With PBEsol, we obtain for Na substituting for Ge in stannite Cu2HgGeS4 (I-42m) (1 in 4) a largest local magnetic moment (spin contribution) of 0.054 Bohr magnetons. Calculations on YFeB (P4/nmm, no. 129) with r2SCAN yield a density of states N(E) averaged over approximately EF ± 0.2 eV of 0.713 states/eV per atom, a spin polarisation in the vicinity of the Fermi level of -42.19 % and a largest local magnetic moment (spin contribution) of 1.270 Bohr magnetons.